Calculated properties

HSE06 predicts that Sr2ZrVO6 (P4/mmm) has a net magnetization of 0.10 Bohr magnetons per atom.

MACE-MPA-0 (machine-learned potential) gives PrZnPO (R-3m, no. 166) an average volume per atom of 18.5 A^3/atom.